According to r2SCAN, CeHf7O16 (P-1) has an incompressibility of 207 GPa.

At the r²SCAN+rVV10 level, potassium ruthenium antimonide (KRu₂Sb₂) (I4/mmm) shows an incompressibility of 49 GPa.